With r²SCAN, we obtain for cleavage along a (111) plane doped with Al at Cu sites in cubic Cu (No. 225) (6.03 Al atoms/nm² (1 per 3 primitive surface cells), charge-neutral supercell, cleaved between atomic layers 2.06 Å apart, Al on the relaxed cleavage surface) an electron work function (of the face with Al) of 4.80 eV.